First-principles data

- cadmium thiogallate (CdGa₂S₄): r2SCAN+rVV10 total magnetic moment per atom 0.00 μ_B/atom
- orthorhombic ruthenium diboride: r²SCAN total magnetic moment per atom 0.00 μ_B/atom
- cubic cesium strontium bromide (space group Pm-3m): r2SCAN+rVV10 total magnetic moment per atom 0.00 μ_B/atom
- trigonal In₂Ga₂Sn₅S₁₆ (space group P-3m1): HSE06+D3 total magnetic moment per atom 0.00 μ_B/atom
- Na3ScBr6 (space group C2/m): r2SCAN+rVV10 total magnetic moment per atom 0.00 μ_B/atom
- high-pressure hexagonal dilithium carbonate: r²SCAN total magnetic moment per atom 0.00 μ_B/atom
- Rb2ZrO2S (space group Cmcm): r2SCAN+rVV10 total magnetic moment per atom 0.00 μ_B/atom
- rhombohedral Pt₆In₄B (space group R-3m): r²SCAN total magnetic moment per atom 0.00 μ_B/atom
- rhombohedral TiSnF₆ (space group R-3): r2SCAN+rVV10 total magnetic moment per atom 0.00 μ_B/atom
- tetragonal Ca₅Pt₂Bi (space group I4/mcm): PBE total magnetic moment per atom 0.00 μ_B/atom
- orthorhombic RaZnOS (space group Cmcm): r²SCAN total magnetic moment per atom 0.00 μ_B/atom
- cubic ordered Ba₀.₅Ca₀.₅Rh₂ (space group F-43m): PBE total magnetic moment per atom 0.00 μ_B/atom
- monoclinic NdTb₂Ni₂ (space group C2/m): r²SCAN (remark: 4f moments left out) total magnetic moment per atom 0.00 μ_B/atom
- In2O(PO4) (space group P-1): r2SCAN+rVV10 total magnetic moment per atom 0.00 μ_B/atom
- Heusler LuPd₂In (space group Fm-3m): r²SCAN total magnetic moment per atom 0.00 μ_B/atom
- monoclinic zinc aluminum sulfide (space group P2₁): r²SCAN total magnetic moment per atom 0.00 μ_B/atom
- orthorhombic ZrPdGe (space group Pnma): r2SCAN+rVV10 total magnetic moment per atom 0.00 μ_B/atom
- Bi2B8O15 (space group P-1): r²SCAN total magnetic moment per atom 0.00 μ_B/atom
- BaCN2 (space group I4/mcm): r²SCAN total magnetic moment per atom 0.00 μ_B/atom
- trigonal ZrNiCuAs₂ (space group P3m1): PBE total magnetic moment per atom 0.00 μ_B/atom
- tetragonal Nb₅P₄ (space group I4/m): r²SCAN total magnetic moment per atom 0.00 μ_B/atom
- orthorhombic cesium metatitanate (space group Cmcm): r²SCAN total magnetic moment per atom 0.00 μ_B/atom
- trigonal CoAu₂O₂ (space group P-3m1): r²SCAN total magnetic moment per atom 0.00 μ_B/atom
- KAlSbH (space group P3m1): r2SCAN+rVV10 total magnetic moment per atom 0.00 μ_B/atom